DFT results

Calculations on LaBiSe [No. 139] with r2SCAN+rVV10 yield a ΔE_f of -1.7 eV atom⁻¹. With r2SCAN, we obtain for Cs2TlHg2F7 [No. 139] an ab-plane effective electron mass of 0.68 mₑ and a c-axis electron effective mass of 1.3 mₑ.